DFT results

Crystal; Symmetry; System; Method; Remark; Result; measured
Ru₄Pd₂Ag₇Zn₂Ge₂Si; P4/mmm; -; GGA-PBEsol; -; resistivity at 300 K 8.3 μΩ cm; -
Tc₃N₂; R3̄m; -; r²SCAN; -; volume 10.5 Å³ per atom; -
La3Sc2Ga3O12; Ia-3d; -; r²SCAN; -; "density 5.67 g/cm³; energy above competing phases -36 meV/atom; cohesive energy 6.35 eV/atom"; -
CaBi; Fm-3m; -; rev-vdW-DF2; -; net magnetic moment 0.00 μB per atom; -
tetragonal SrTcO₃; -; -; r²SCAN with the gap of HSE06, with independent particles; -; "film's extinction coefficient k at 365 nm 1.53; film's refractive index n at 365 nm 3.65"; -
Lu₂IrIn; Fm3̄m; -; r²SCAN+rVV10; -; volume 20.9 Å³ per atom; -
TaVRe₂; Fm3̄m; -; r²SCAN; -; "density 16.66 g/cm³; energy above competing phases 62 meV/atom; cohesive energy 7.34 eV/atom; states at Fermi level 0.27 per eV per atom"; -
AlN; Pmn2₁; -; r²SCAN; -; "largest coupling of a longitudinal thickness vibration 1.2 %; largest longitudinal piezoelectric strain coefficient 2.5 pC/N; largest longitudinal piezoelectric stress coefficient 0.56 C/m²; largest transverse coefficient e31,f of a clamped film 0.48 C/m²; largest longitudinal piezoelectric voltage coefficient 30.1 mV m/N; largest harvesting figure e31,f²/ε 2.8 GPa"; -
Li2EuHfF8; I-4; -; r²SCAN; -; volume 12.1 Å³ per atom; -
RuTeSe; Pmn2₁; -; HSE06 with spin-orbit coupling; -; "band gap with spin-orbit coupling in HSE06 1.25 eV; spin splitting at the valence edge in HSE06 21 meV; spin splitting at the conduction edge in HSE06 29 meV; valley splitting of the valence edge in HSE06 0.000 meV; excess of the least direct gap over the band gap with spin-orbit coupling in HSE06 0.31 eV"; -
Hf2TeO6; P-31m; -; HSE; -; calculated band gap 2.47 eV; -
AgPdCrO₄; P4₁22; -; r²SCAN+U; -; calculated band gap 0.98 eV; -
Rb₃NaCuSiAs₃; P6̄; (101̄1)-oriented surface; r²SCAN+rVV10; may be polar; surface energy 0.43 J/m²; -
wadsleyite (Mg₂SiO₄); -; -; Boltzmann equation in r²SCAN; -; "share of the lattice thermal conductivity that is tunnelling between modes at 300 K by the Boltzmann equation in r2SCAN 4.00 %; ratio of the best direction's lattice thermal conductivity to the worst's at 300 K by the Boltzmann equation in r2SCAN 1.37; lattice thermal conductivity in its worst direction at 300 K by the Boltzmann equation in r2SCAN 17.80 W/(m K); mean width of the phonons, as a share of their frequency, at 300 K by the Boltzmann equation in r2SCAN 0.80 %; mean lattice thermal conductivity in r2SCAN at 300 K 20.28 W/(m K)"; Mg2SiO4 (forsterite, Pnma): thermal conductivity = 5.12 W/(m K) (average over directions)
HfW₂O₈; C2/c; -; HSE; -; calculated band gap 4.45 eV; -
AgCuSb₂Se₄; P2₁/c; -; r²SCAN; -; "density 5.91 g/cm³; energy above competing phases 15 meV/atom; cohesive energy 2.98 eV/atom"; -
DyCo3B2; P6/mmm; -; r²SCAN; -; "shear modulus 142 GPa; Young's modulus 348 GPa"; -
Pt₂TiO₆; Pbcn; -; r²SCAN; -; net magnetic moment 0.00 μB per atom; -
Pr₄InTe₃; Pm3̄m; -; r²SCAN+rVV10; -; "ratio of the second-greatest to the greatest of the three principal plasma energies 1; share of sunlight that a flat surface absorbs 55 %; plasmonic quality −ε1/ε2 at 800 nm 0.13; reflectance at 800 nm 44 %; contrast of the reflectance between polarisations at 800 nm 0 points"; -
Rh₃Ir₅Sb₈Se₆S₂; P1; -; r²SCAN; -; "density 9.56 g/cm³; energy above competing phases 13 meV/atom; cohesive energy 4.47 eV/atom"; -
Sr₂ZrTi(BO₃)₄; P1̄; -; r²SCAN; -; volume 11.8 Å³ per atom; -
NaTaW2Si6N12; P-62m; -; r²SCAN; -; "shear modulus 63 GPa; Young's modulus 160 GPa"; -
CoPt₂; I4₁/amd; -; r²SCAN; -; "density 17.53 g/cm³; energy above competing phases 26 meV/atom; cohesive energy 5.49 eV/atom; states at Fermi level 0.80 per eV per atom"; -
MgHfH₄; R3̄m; -; GGA-PBEsol; -; "phonon-limited resistivity at 300 K along the best direction, with spin-orbit coupling 11.07 μΩ cm; ratio of the highest to the lowest resistivity by direction, with spin-orbit coupling 506.71; phonon-limited resistivity at 77 K by Ziman's formula, with spin-orbit coupling 2.54 μΩ cm; rise of the phonon-limited resistivity with temperature at 300 K, with spin-orbit coupling 0.416 % per K; Drude lifetime of the electrons at 300 K, with spin-orbit coupling 21.5 fs; plasma energy in PBEsol, with spin-orbit coupling 3.71 eV"; -
Li10Au3Zn4GaAl2As10; C222; -; HSE; -; "calculated least direct gap 0.99 eV; density 5.58 g/cm³; energy above competing phases 47 meV/atom"; -
RbCuMg₃Te₄; C2/m; -; HSEsol; -; net magnetic moment 0.00 μB per atom; -
Ta₃Os; P4/mmm; -; r²SCAN; -; "shear modulus 114 GPa; Young's modulus 298 GPa"; -
YMg3N3; P63/mmc; gap: G0W0, wavelength: 193, period: 100, width: 30, height: 150; Meep, on r²SCAN with the gap of G0W0@r²SCAN; -; "wire-grid extinction ratio at 193 nm 33.8 dB; wire-grid transmittance at 193 nm 26 %"; -
SrCaS₂; R3̄m; temperature: 300, mass of: Sr, mass: 40.1; Boltzmann equation in the hybrid HSE06, with Sr's mass set to 40.1; -; "mean lattice thermal conductivity at 300 K by the Boltzmann equation in HSE06, with one element's mass changed 16.86 W/(m K); lattice thermal conductivity in its best direction at 300 K by the Boltzmann equation in HSE06, with one element's mass changed 17.48 W/(m K); lattice thermal conductivity in its worst direction at 300 K by the Boltzmann equation in HSE06, with one element's mass changed 16.56 W/(m K); ratio of the best direction's lattice thermal conductivity to the worst's at 300 K by the Boltzmann equation in HSE06, with one element's mass changed 1.06; mean lattice thermal conductivity with one isotope of each element at 300 K by the Boltzmann equation in HSE06, with one element's mass changed 17.57 W/(m K); mean width of the phonons, as a share of their frequency, at 300 K by the Boltzmann equation in HSE06, with one element's mass changed 0.77 %"; -
Li₂Cu₅Zn₅; P3m1; -; r²SCAN; -; "width of the hyperbolic range of photon energy 0.00 eV; chroma C* 40; lightness L* 95; redness a* -12; yellowness b* 38; least plasma energy over polarisations 6.78 eV"; -
Ge₃W₄S₁₁; P3̄; -; r²SCAN+rVV10; -; formation energy -0.69 eV per atom; -
AuS; C2/m; -; r²SCAN+rVV10; -; net magnetic moment 0.00 μB per atom; -